Simulation summary

| Formula | Symmetry | Functional | Result |
|---|---|---|---|
| Cd3Hg3Se2Te3S | Cm | r2SCAN+rVV10 | calculated band gap 0.17 eV |
| AlGaInSb₃ | Cmc2₁ | PET-MAD-S 1.6 (machine-learned potential) | lowest zone-center optical phonon frequency (negative if imaginary) 33.71 cm^-1; average lattice thermal conductivity at 300 K 12.21 W/mK; isotropic average of the lattice thermal conductivity tensor at 300 K in the absence of isotopic disorder 12.31 W/mK |